{"compound": "Sc adatom on Al-terminated L12 Al3Sc(210)", "system": "unreconstructed surface, lowest-energy termination", "method": "r2SCAN + transition-state theory with r2SCAN vibrations", "remark": "this method missed its lab check on pure metals' adatoms; a lower path may exist; uses lower magnetic states in which it wasn't relaxed; this ideal face wouldn't be stable in equilibrium", "log10 of the defect diffusivity perpendicular to [001] in cm²/s at 300 °C": -19.3}
{"compound": "the Ni vacancy on Al/Ni-terminated D513 Ni2Al3(01-11)", "system": "ideal cut, lowest-energy termination", "method": "RPBE + transition-state theory with r2SCAN vibrations", "remark": "the same calculation in r2SCAN missed its lab check on pure metals' adatoms; this ideal face wouldn't be stable in equilibrium", "decimal logarithm of the defect diffusivity in cm²/s for surface migration along [100] at 300 °C": -17.3, "log₁₀ δD (surface mass transport, cm³/s, 100 °C, along [100], stoichiometric)": -36.4, "log₁₀ δD (surface mass transport, cm³/s, 300 °C, along [100], stoichiometric)": -26.9, "log₁₀ δD (surface mass transport, cm³/s, 400 °C, along [100], stoichiometric)": -24.3}
{"compound": "the Si adatom on Ru/Si-terminated Pnma Ru2Si(010)", "system": "ideal cut", "method": "PBEsol + transition-state theory with r2SCAN vibrations", "remark": "the same calculation in r2SCAN missed its lab check on pure metals' adatoms; this ideal face wouldn't be stable in equilibrium", "log10 of the defect diffusivity perpendicular to [100] in cm²/s at 300 °C": -15.3}
{"compound": "surface Si vacancy on C49-HfSi2(001) with Hf/Si termination", "system": "ideal truncation of the bulk crystal", "method": "r2SCAN + transition-state theory with r2SCAN vibrations", "remark": "this method missed its lab check on pure metals' adatoms; this ideal face wouldn't be stable in equilibrium", "decimal logarithm of the defect diffusivity in cm²/s for surface migration along [100] at 300 °C": -11.0, "log₁₀ δD (surface mass transport, cm³/s, 100 °C, along [100], stoichiometric)": -37.2, "log₁₀ δD (surface mass transport, cm³/s, 300 °C, along [100], stoichiometric)": -27.7, "log₁₀ δD (surface mass transport, cm³/s, 400 °C, along [100], stoichiometric)": -25.0}
{"compound": "AlAu", "space_group": "P21/m", "system": "V_AuV_Al, β = 92°", "method": "r2SCAN + transition-state theory with r2SCAN vibrations", "remark": "this method missed its lab check on diffusion in compounds; a lower path may exist", "log10 of the defect's own diffusion coefficient in cm²/s at 300 °C across (100)": -9.0}
{"compound": "vacancy left by a missing Si atom in the Si-terminated (111) surface of C54 TiSi2", "system": "top atoms shifted to the lowest form found in the cut's own cell, with a the shortest axis and c the longest", "method": "RPBE + transition-state theory with r2SCAN vibrations", "remark": "the same calculation in r2SCAN missed its lab check on pure metals' adatoms; its lowest form is 2 × Si vacancy plus Si adatom; a lower path may exist; a lower form of the defect may exist; the path runs obliquely to this direction", "log10 of the defect diffusivity perpendicular to [-110] in cm²/s at 300 °C": -8.7, "log10(δD_s / cm³ s⁻¹) at 100 °C across [-110], stoichiometric crystal": -27.2, "log10(δD_s / cm³ s⁻¹) at 300 °C across [-110], stoichiometric crystal": -21.0, "log10(δD_s / cm³ s⁻¹) at 400 °C across [-110], stoichiometric crystal": -19.2}
{"compound": "the Cu vacancy on Al/Cu-terminated C2/m CuAl(100)", "system": "ideal cut, lowest-energy termination, cell with β = 125°", "method": "RPBE + transition-state theory with r2SCAN vibrations", "remark": "the same calculation in r2SCAN missed its lab check on pure metals' adatoms; a lower path may exist; this ideal face wouldn't be stable in equilibrium", "log10 of the defect diffusivity perpendicular to [0-10] in cm²/s at 300 °C": -12.9}
{"compound": "the Ru vacancy on hcp Ru(10-11)", "system": "ideal cut, lowest-energy termination", "method": "RPBE + transition-state theory with r2SCAN vibrations", "remark": "the same calculation in r2SCAN missed its lab check on pure metals' adatoms", "log10 of the defect diffusivity perpendicular to [010] in cm²/s at 300 °C": -12.5, "log10 δD_s (cm³/s) at 100 °C, ⊥ [010]": -41.2, "log10 δD_s (cm³/s) at 300 °C, ⊥ [010]": -29.7, "log10 δD_s (cm³/s) at 400 °C, ⊥ [010]": -26.5}
{"compound": "AlHf", "space_group": "Cmcm", "system": "Hf_Al–V_Al defect complex", "method": "RPBE + transition-state theory with r2SCAN vibrations", "remark": "the same calculation in r2SCAN missed its lab check on diffusion in compounds; a lower path may exist", "log10 of the defect diffusion coefficient along the b axis in cm²/s at 300 °C": -20.4}
{"compound": "atomic Rh adsorbed on the Al/Rh-terminated (110) facet of RhAl (structure type CsCl)", "system": "ideal truncation of the bulk crystal", "method": "r2SCAN + transition-state theory with r2SCAN vibrations", "remark": "this method missed its lab check on pure metals' adatoms; uses lower magnetic states in which it wasn't relaxed", "log10 of the defect diffusivity perpendicular to [001] in cm²/s at 300 °C": -9.4, "log10(δD_s / cm³ s⁻¹) at 100 °C across [001], stoichiometric crystal": -48.1, "log10(δD_s / cm³ s⁻¹) at 300 °C across [001], stoichiometric crystal": -34.5, "log10(δD_s / cm³ s⁻¹) at 400 °C across [001], stoichiometric crystal": -30.7}
{"compound": "RhSi", "space_group": "Pnma", "system": "interstitial Rh", "method": "PBEsol + transition-state theory with r2SCAN vibrations", "remark": "the same calculation in r2SCAN missed its lab check on diffusion in compounds", "log10 of the defect diffusion coefficient along the b axis in cm²/s at 300 °C": -11.0}
{"compound": "adatom of lithium on the L12 Al3Li(111) surface terminated by both aluminum and lithium", "system": "as-cleaved surface cell kept, top atoms shifted to the lowest minimum found", "method": "PBEsol + transition-state theory with r2SCAN vibrations", "remark": "the same calculation in r2SCAN missed its lab check on pure metals' adatoms; this form of the face wouldn't be stable in equilibrium", "decimal logarithm of the defect diffusivity in cm²/s for surface migration along [10-1] at 300 °C": -4.3}
{"compound": "HfSi", "space_group": "Pnma", "system": "Si vacancy (V_{Si})", "method": "r2SCAN + transition-state theory with r2SCAN vibrations", "remark": "this method missed its lab check on diffusion in compounds", "log10 of the defect diffusion coefficient along the b axis in cm²/s at 300 °C": -11.0}
{"compound": "Pt2Si", "space_group": "I4/mmm", "system": "Si_Pt–V_Pt defect complex", "method": "r2SCAN + transition-state theory with r2SCAN vibrations", "remark": "this method missed its lab check on diffusion in compounds; a lower path may exist", "log₁₀(Dd / cm² s⁻¹) of the defect itself at 300 °C, perpendicular to the c axis": -10.3}
{"compound": "NbSi2", "space_group": "P6222", "system": "Si_Nb–V_Nb defect complex", "method": "RPBE + transition-state theory with r2SCAN vibrations", "remark": "the same calculation in r2SCAN missed its lab check on diffusion in compounds; a lower path may exist", "log10(D_defect,c / cm² s⁻¹) at 300 °C": -34.3}
{"compound": "IrSi", "space_group": "Pnma", "system": "Ir vacancy (V_{Ir})", "method": "RPBE + transition-state theory with r2SCAN vibrations", "remark": "the same calculation in r2SCAN missed its lab check on diffusion in compounds; the perfect crystal would probably distort at 0 K; a lower path may exist; the crystal distorts easily, so it may depend on the cell; an unusually small prefactor, for which the harmonic approximation is untested", "log10(D_defect,c / cm² s⁻¹) at 300 °C": -27.8}
{"compound": "Si vacancy on Ni/Si-terminated δ-Ni2Si(101)", "system": "unreconstructed surface, lowest-energy termination", "method": "RPBE + transition-state theory with r2SCAN vibrations", "remark": "the same calculation in r2SCAN missed its lab check on pure metals' adatoms", "decimal logarithm of the defect diffusivity in cm²/s for surface migration along [010] at 300 °C": -14.2, "log₁₀ δD (surface mass transport, cm³/s, 100 °C, along [010], stoichiometric)": -38.2, "log₁₀ δD (surface mass transport, cm³/s, 300 °C, along [010], stoichiometric)": -28.1, "log₁₀ δD (surface mass transport, cm³/s, 400 °C, along [010], stoichiometric)": -25.3}
{"compound": "the Al adatom on Al-terminated CsCl-type RuAl(100)", "system": "ideal cut, lowest-energy termination", "method": "RPBE + transition-state theory with r2SCAN vibrations", "remark": "the same calculation in r2SCAN missed its lab check on pure metals' adatoms; uses lower magnetic states in which it wasn't relaxed", "log₁₀(Dd / cm² s⁻¹) at 300 °C": -6.1, "base-10 logarithm of the surface mass-transport coefficient δD in cm³ s⁻¹ at 100 °C, stoichiometric material": -39.0, "base-10 logarithm of the surface mass-transport coefficient δD in cm³ s⁻¹ at 300 °C, stoichiometric material": -28.5, "base-10 logarithm of the surface mass-transport coefficient δD in cm³ s⁻¹ at 400 °C, stoichiometric material": -25.6}
{"compound": "Al5W", "space_group": "P6322", "system": "interstitial W", "method": "r2SCAN + transition-state theory with r2SCAN vibrations", "remark": "this method missed its lab check on diffusion in compounds; its lowest form is W on Al's site plus Al interstitial; a lower path may exist; may depend on the cell's size", "log10(D_defect,c / cm² s⁻¹) at 300 °C": -12.9}
{"compound": "Ta_ad on Si-terminated Ta2Si(211) (CuAl2 prototype)", "system": "ideal truncation of the bulk crystal", "method": "PBEsol + transition-state theory with r2SCAN vibrations", "remark": "the same calculation in r2SCAN missed its lab check on pure metals' adatoms; its lowest form is Ta on Si's site plus Si adatom; another, rearranged cut of this plane is lower; this ideal face wouldn't be stable in equilibrium", "log10 of the defect diffusivity perpendicular to [-111] in cm²/s at 300 °C": -21.2, "log10(δD_s / cm³ s⁻¹) at 100 °C across [-111], stoichiometric crystal": -55.1, "log10(δD_s / cm³ s⁻¹) at 300 °C across [-111], stoichiometric crystal": -39.2, "log10(δD_s / cm³ s⁻¹) at 400 °C across [-111], stoichiometric crystal": -34.8}
{"compound": "adsorbed Al atom on Al/Zr-terminated ZrAl(001) (CrB structure)", "system": "ideal truncation of the bulk crystal", "method": "PBEsol + transition-state theory with r2SCAN vibrations", "remark": "the same calculation in r2SCAN missed its lab check on pure metals' adatoms; no saddle was resolved above the path's highest minimum; the saddle point is unconfirmed; uses lower magnetic states in which it wasn't relaxed; this ideal face wouldn't be stable in equilibrium", "decimal logarithm of the defect diffusivity in cm²/s for surface migration along [100] at 300 °C": -6.6}
{"compound": "Hf2Si", "space_group": "I4/mcm", "system": "Hf vacancy (V_{Hf})", "method": "RPBE + transition-state theory with r2SCAN vibrations", "remark": "the same calculation in r2SCAN missed its lab check on diffusion in compounds", "log₁₀(Dd / cm² s⁻¹) of the defect itself at 300 °C, perpendicular to the c axis": -17.0}
{"compound": "Al2Au", "space_group": "Fm-3m", "system": "V_AuV_Al", "method": "r2SCAN + transition-state theory with r2SCAN vibrations", "remark": "this method missed its lab check on diffusion in compounds; a lower path may exist", "log10(D_defect / cm² s⁻¹) at 300 °C": -12.1}
{"compound": "IrAl3", "space_group": "P63/mmc", "system": "Ir_Al–V_Al defect complex", "method": "r2SCAN + transition-state theory with r2SCAN vibrations", "remark": "this method missed its lab check on diffusion in compounds; a lower path may exist; a lower form of the defect may exist; the crystal distorts easily, so it may depend on the cell", "log10(D_defect,c / cm² s⁻¹) at 300 °C": -23.4}
{"compound": "LuAl3", "space_group": "Pm-3m", "system": "Lu_Al–V_Al defect complex", "method": "RPBE + transition-state theory with r2SCAN vibrations", "remark": "the same calculation in r2SCAN missed its lab check on diffusion in compounds", "log10(D_defect / cm² s⁻¹) at 300 °C": -10.1}
{"compound": "the Al vacancy on Ca-terminated C15 Al2Ca(311)", "system": "ideal cut, lowest-energy termination", "method": "r2SCAN + transition-state theory with r2SCAN vibrations", "remark": "this method missed its lab check on pure metals' adatoms; a lower path may exist; this ideal face wouldn't be stable in equilibrium", "log10 of the defect diffusivity perpendicular to [0-11] in cm²/s at 300 °C": -16.0, "log10(δD_s / cm³ s⁻¹) at 100 °C across [0-11], stoichiometric crystal": -35.5, "log10(δD_s / cm³ s⁻¹) at 300 °C across [0-11], stoichiometric crystal": -26.0, "log10(δD_s / cm³ s⁻¹) at 400 °C across [0-11], stoichiometric crystal": -23.4}
{"compound": "CaSi2", "space_group": "R-3m", "system": "Ca self-interstitial (Ca_{i})", "method": "r2SCAN + transition-state theory with r2SCAN vibrations", "remark": "this method missed its lab check on diffusion in compounds; a lower path may exist", "log10(D_defect,c / cm² s⁻¹) at 300 °C": -24.6}
{"compound": "NiSi", "space_group": "Pnma", "system": "Ni on Si's site paired with one Si vacancy", "method": "RPBE + transition-state theory with r2SCAN vibrations", "remark": "the same calculation in r2SCAN missed its lab check on diffusion in compounds; its lowest form is Ni vacancy plus 2 × Ni on Si's site; a lower path may exist", "log10 of the defect diffusion coefficient along the a axis in cm²/s at 300 °C": -14.6}
{"compound": "single Mo vacancy at the bcc-Mo(110) surface", "system": "ideal truncation of the bulk crystal", "method": "PBEsol + transition-state theory with r2SCAN vibrations", "remark": "the same calculation in r2SCAN missed its lab check on pure metals' adatoms", "log10 of the defect diffusivity perpendicular to [001] in cm²/s at 300 °C": -12.4, "log10 δD_s (cm³/s) at 100 °C, ⊥ [001]": -46.7, "log10 δD_s (cm³/s) at 300 °C, ⊥ [001]": -33.3, "log10 δD_s (cm³/s) at 400 °C, ⊥ [001]": -29.6}
{"compound": "Mo vacancy on Mo/Si-terminated A15 Mo3Si(100)", "system": "unreconstructed surface, lowest-energy termination", "method": "PBEsol + transition-state theory with r2SCAN vibrations", "remark": "the same calculation in r2SCAN missed its lab check on pure metals' adatoms", "decimal logarithm of the defect diffusivity D_def in cm²/s at 300 °C for the faster of two mutually perpendicular directions in the surface plane": -14.3, "stoichiometric-crystal log₁₀ of the surface mass-transport coefficient δD in cm³/s at 100 °C, along the easier of two perpendicular surface diffusion directions": -41.6, "stoichiometric-crystal log₁₀ of the surface mass-transport coefficient δD in cm³/s at 300 °C, along the easier of two perpendicular surface diffusion directions": -29.7, "stoichiometric-crystal log₁₀ of the surface mass-transport coefficient δD in cm³/s at 400 °C, along the easier of two perpendicular surface diffusion directions": -26.5}
{"compound": "the Al vacancy on Al-terminated I4/mmm Al4Ca(112)", "system": "ideal cut, lowest-energy termination", "method": "r2SCAN + transition-state theory with r2SCAN vibrations", "remark": "this method missed its lab check on pure metals' adatoms; uses lower magnetic states in which it wasn't relaxed", "decimal logarithm of the defect diffusivity in cm²/s for surface migration along [-110] at 300 °C": -9.4, "log₁₀ δD (surface mass transport, cm³/s, 100 °C, along [-110], stoichiometric)": -33.2, "log₁₀ δD (surface mass transport, cm³/s, 300 °C, along [-110], stoichiometric)": -24.3, "log₁₀ δD (surface mass transport, cm³/s, 400 °C, along [-110], stoichiometric)": -21.9}
{"compound": "TiAl2", "space_group": "Cmmm", "system": "Al_Ti–V_Ti defect complex, axes labelled so that a is shorter than b", "method": "r2SCAN + transition-state theory with r2SCAN vibrations", "remark": "this method missed its lab check on diffusion in compounds; uses lower magnetic states in which it wasn't relaxed", "log10 of the defect diffusion coefficient along the a axis in cm²/s at 300 °C": -22.6}